Simulation summary

- VSbF5 in C2/c: r2SCAN+U principal component of the electric field gradient at the vanadium site 4.82 ×10²¹ V/m², EFG asymmetry parameter η at the V site 0.76, V quadrupolar coupling magnitude 6.06 MHz, frequency of the uppermost V NQR line 1.22 MHz, principal component of the electric field gradient at the antimony site -23.1 ×10²¹ V/m², EFG asymmetry parameter η at the Sb site 0.74
- GdAl3(BO3)4 (GAB) in R32, no. 155: r2SCAN meta-GGA principal component of the electric field gradient at the gadolinium site -9.78 ×10²¹ V/m², EFG asymmetry parameter η at the Gd site 0.00, Gd quadrupolar coupling magnitude 300 MHz, frequency of the uppermost Gd NQR line 150 MHz, principal component of the electric field gradient at the aluminum site -0.32 ×10²¹ V/m², EFG asymmetry parameter η at the Al site 0.93
- Li4Co3VP4O16 in Pm, no. 6: r2SCAN+U principal component of the electric field gradient at the vanadium site 1.03 ×10²¹ V/m², EFG asymmetry parameter η at the V site 0.26, V quadrupolar coupling magnitude 1.29 MHz, frequency of the uppermost V NQR line 0.275 MHz
- Rh2Ni in Immm, no. 71: r2SCAN meta-GGA principal component of the electric field gradient at the nickel site -1.30 ×10²¹ V/m², EFG asymmetry parameter η at the Ni site 0.94, Ni quadrupolar coupling magnitude 5.10 MHz, frequency of the uppermost Ni NQR line 2.90 MHz, principal component of the electric field gradient at the rhodium site 0.56 ×10²¹ V/m², EFG asymmetry parameter η at the Rh site 0.80
- Mn3Sc2Si5 in Ibam, no. 72: r2SCAN meta-GGA principal component of the electric field gradient at the scandium site 2.91 ×10²¹ V/m², EFG asymmetry parameter η at the Sc site 0.08, Sc quadrupolar coupling magnitude 15.5 MHz, frequency of the uppermost Sc NQR line 3.32 MHz
- AlRu3Y2 in R-3m, no. 166: r2SCAN meta-GGA principal component of the electric field gradient at the yttrium site 0.00 ×10²¹ V/m², principal component of the electric field gradient at the ruthenium site -6.74 ×10²¹ V/m², EFG asymmetry parameter η at the Ru site 0.95, Ru quadrupolar coupling magnitude 74.9 MHz, frequency of the uppermost Ru NQR line 20.0 MHz, principal component of the electric field gradient at the aluminum site -2.52 ×10²¹ V/m²
- Sn5NiY3 in P-62m, no. 189: r2SCAN meta-GGA principal component of the electric field gradient at the yttrium site -1.78 ×10²¹ V/m², EFG asymmetry parameter η at the Y site 0.07, principal component of the electric field gradient at the nickel site -1.49 ×10²¹ V/m², EFG asymmetry parameter η at the Ni site 0.00, Ni quadrupolar coupling magnitude 5.84 MHz, frequency of the uppermost Ni NQR line 2.92 MHz
- PtCuSr3O6 in C2/c, no. 15: r2SCAN meta-GGA principal component of the electric field gradient at the copper site -6.31 ×10²¹ V/m², EFG asymmetry parameter η at the Cu site 0.32, Cu quadrupolar coupling magnitude 33.6 MHz, frequency of the uppermost Cu NQR line 17.1 MHz
- ZnIr2Ge in P4/mmm, no. 123: r2SCAN meta-GGA principal component of the electric field gradient at the zinc site 1.44 ×10²¹ V/m², EFG asymmetry parameter η at the Zn site 0.00, Zn quadrupolar coupling magnitude 4.25 MHz, frequency of the uppermost Zn NQR line 1.27 MHz, principal component of the electric field gradient at the germanium site -1.40 ×10²¹ V/m², EFG asymmetry parameter η at the Ge site 0.00
- Pb2CaBa3O6 in P-3m1, no. 164: r2SCAN meta-GGA principal component of the electric field gradient at the oxygen site 4.98 ×10²¹ V/m², EFG asymmetry parameter η at the O site 0.50, O quadrupolar coupling magnitude 3.08 MHz, frequency of the uppermost O NQR line 0.885 MHz
- Ti7MgLa10O30 in P3, no. 143: r2SCAN meta-GGA principal component of the electric field gradient at the magnesium site 0.29 ×10²¹ V/m², EFG asymmetry parameter η at the Mg site 0.00, Mg quadrupolar coupling magnitude 1.41 MHz, frequency of the uppermost Mg NQR line 0.423 MHz
- UIn2Br6 in P21/c, no. 14: r2SCAN+U principal component of the electric field gradient at the indium site 0.64 ×10²¹ V/m², EFG asymmetry parameter η at the In site 0.98, In quadrupolar coupling magnitude 12.0 MHz, frequency of the uppermost In NQR line 1.84 MHz
- RuRhF6 in P312, no. 149: r2SCAN meta-GGA principal component of the electric field gradient at the rhodium site -0.182 ×10²¹ V/m², EFG asymmetry parameter η at the Rh site 0.08, principal component of the electric field gradient at the ruthenium site 18.4 ×10²¹ V/m², EFG asymmetry parameter η at the Ru site 0.01, Ru quadrupolar coupling magnitude 204 MHz, frequency of the uppermost Ru NQR line 61.3 MHz
- AgBiTeSe in P63mc: r2SCAN+rVV10 principal component of the electric field gradient at the tellurium site -1.71 ×10²¹ V/m², EFG asymmetry parameter η at the Te site 0.00, principal component of the electric field gradient at the selenium site -2.68 ×10²¹ V/m², EFG asymmetry parameter η at the Se site 0.00
- ScRh2P2 in I4/mmm: r2SCAN meta-GGA principal component of the electric field gradient at the scandium site -0.74 ×10²¹ V/m², EFG asymmetry parameter η at the Sc site 0.00, Sc quadrupolar coupling magnitude 3.92 MHz, frequency of the uppermost Sc NQR line 0.840 MHz, principal component of the electric field gradient at the rhodium site -0.22 ×10²¹ V/m², EFG asymmetry parameter η at the Rh site 0.00
- Nb3K3Si2O13 in P-62c, no. 190: r2SCAN meta-GGA principal component of the electric field gradient at the potassium site -1.19 ×10²¹ V/m², EFG asymmetry parameter η at the K site 0.23, K quadrupolar coupling magnitude 1.73 MHz, frequency of the uppermost K NQR line 0.872 MHz, principal component of the electric field gradient at the niobium site -5.34 ×10²¹ V/m², EFG asymmetry parameter η at the Nb site 0.20